Simulation summary

Compound & Case & Theory & Remark & Shortest N-Ir distance (adsorbate N, surface Ir) [Å] & Length of the C–N bond in the adsorbed state [Å] & d(N–N) in the adsorbate [Å] \\
\hline
(CH3)2NNH2_ad on the iridium (111) facet already bearing Cp ligands at a surface density of 1.9 nm⁻² & supercell area of 1.61 nm² & rev-vdW-DF2 & the layer has a lower arrangement that the search missed & 2.27 & 1.48 & 1.46 \\